{"compound": "TiTa14Cr", "space_group": "Cmmm", "method": "r2SCAN", "magnitude of the Ti spin magnetic moment with spin-orbit coupling [μ_B]": 0.81, "magnitude of the Cr spin magnetic moment with spin-orbit coupling [μ_B]": 2.44, "net spin moment with SOC [μB per formula unit]": 0.21}
{"compound": "Am1 Cs1 I3", "space_group": "Cmcm", "method": "r2SCAN+rVV10", "magnitude of the Am spin magnetic moment with spin-orbit coupling [μ_B]": 6.55, "net spin moment with SOC [μB per formula unit]": 6.87}
{"compound": "Co1 Ru1 Sn4", "space_group": "I422", "method": "r2SCAN", "magnitude of the Co spin magnetic moment with spin-orbit coupling [μ_B]": 1.36, "magnitude of the Ru spin magnetic moment with spin-orbit coupling [μ_B]": 0.17}
{"compound": "Se6 Ta3 V1", "space_group": "P6322", "method": "r2SCAN", "magnitude of the V spin magnetic moment with spin-orbit coupling [μ_B]": 2.03}
{"compound": "CuRe2O8·4H2O", "space_group": "P-1", "method": "r2SCAN+rVV10", "magnitude of the Cu spin magnetic moment with spin-orbit coupling [μ_B]": 0.75, "net spin moment with SOC [μB per formula unit]": 1.00}
{"compound": "Br8 K1 Pu1 Sr2", "space_group": "P2/m", "method": "r2SCAN+U", "magnitude of the Pu spin magnetic moment with spin-orbit coupling [μ_B]": 4.65, "net spin moment with SOC [μB per formula unit]": 4.86}
{"compound": "In1 O6 Sr2 U1", "space_group": "P21/c", "method": "r2SCAN+U", "magnitude of the U spin magnetic moment with spin-orbit coupling [μ_B]": 0.83}
{"compound": "Br4 In1 Np1", "space_group": "C2/c", "method": "r2SCAN+U", "magnitude of the Np spin magnetic moment with spin-orbit coupling [μ_B]": 3.63}
{"compound": "Cl6 Cu1 U1", "space_group": "C2/m", "method": "r2SCAN+rVV10", "magnitude of the U spin magnetic moment with spin-orbit coupling [μ_B]": 1.08, "net spin moment with SOC [μB per formula unit]": 0.93}
{"compound": "Hf2 Na3 Pa1 S6", "space_group": "C2/m", "method": "r2SCAN", "magnitude of the Pa spin magnetic moment with spin-orbit coupling [μ_B]": 0.67, "magnitude of the Hf spin magnetic moment with spin-orbit coupling [μ_B]": 0.20}
{"compound": "Hg1 I3 Mn1", "space_group": "P-1", "method": "r2SCAN+U+rVV10", "magnitude of the Mn spin magnetic moment with spin-orbit coupling [μ_B]": 4.48}
{"compound": "Cl6 Cu1 Na1 Pu1", "space_group": "P-31c", "method": "r2SCAN+U+rVV10", "magnitude of the Pu spin magnetic moment with spin-orbit coupling [μ_B]": 3.74, "net spin moment with SOC [μB per formula unit]": 3.86}
{"compound": "B2 O6 Pa1 Sr1", "space_group": "R-3", "method": "r2SCAN", "magnitude of the Pa spin magnetic moment with spin-orbit coupling [μ_B]": 0.76, "net spin moment with SOC [μB per formula unit]": 0.95}
{"compound": "YbMn2As2", "space_group": "P-3m1", "method": "r2SCAN", "magnitude of the Mn spin magnetic moment with spin-orbit coupling [μ_B]": 3.97}
{"compound": "Ni2Pt", "space_group": "C2/m", "method": "r2SCAN", "magnitude of the Pt spin magnetic moment with spin-orbit coupling [μ_B]": 0.35, "net spin moment with SOC [μB per formula unit]": 1.95}
{"compound": "La1 O6 Os1 Ti1", "space_group": "P312", "method": "r2SCAN", "magnitude of the Os spin magnetic moment with spin-orbit coupling [μ_B]": 1.34}